| Crystal | Space group | Case | Method | Static relative permittivity |
|---|---|---|---|---|
| BeZnTe₂ | Pmn2₁ | uniaxially strained by +2.4% along [001] | r2SCAN | 10 |
| LuAgSSe | R-3m | -1.5% biaxial strain in the (11-20) plane | PBEsol | 21 |
| Be4SO3 | Amm2 | +1% biaxial strain in the (001) plane | r2SCAN+D3(BJ) | 9 |
| Pb₂Sb₂O₄BrCl | Amm2 | uniaxially strained by -0.8% along [001] | PBEsol | 27 |